At the HSE06 hybrid DFT level, a near-interface V_Si for SiO2 on polar-face 4H-SiC (model 4) (site bound to 4 C in 4H-SiC, 1.3 Å from interface 2, where its (000-1) carbon face meets SiO2) (remark: one site in one model; the defect moves or rebonds away from this site; this method missed its lab check) shows a Fermi contact term of the C-13 hyperfine interaction on the highest-spin-density atom, charge state -1 of 129.0 MHz.